[one-shot HSE06 on r2SCAN+rVV10 orbitals and geometries] a free-standing (011) film of 8 cation layers cut from polar orthorhombic (Pca21) Hf0.5Zr0.5O2, polar axis c, Hf and Zr in alternate planes, with 5 H2O taken up on each face per 37 Å² cell (remark: not checked against measurements): polymorph energy of the bulk from which the slab was cut, measured from the monoclinic (P21/c) bulk = 66.1 meV per cation
[r2SCAN+rVV10] substrate-free ZrO₂ film 5 cation layers thick, cut parallel to the (011) plane of the non-polar Pbcn crystal, indexed on a 5.0 × 5.6 × 5.2 Å cell, bare (remark: not checked against measurements): polymorph energy of the bulk from which the slab was cut, measured from the monoclinic (P21/c) bulk = 142.5 meV per cation
[r2SCAN+rVV10] a free-standing (111) film of 5 cation layers cut from cubic P-43m HfO2, with 2 H2O taken up on each face per 44 Å² cell (remark: not checked against measurements): polymorph energy of the bulk from which the slab was cut, measured from the monoclinic (P21/c) bulk = 152.1 meV per cation